vdW-DF-cx predicts that SnBiS (space group #12) (at 1.5 GPa) has a volume of 28.9 Å3/atom.
DFT-PBEsol gives Co4AsP3O4 (space group Cm) a CBM effective mass of 0.87 m₀.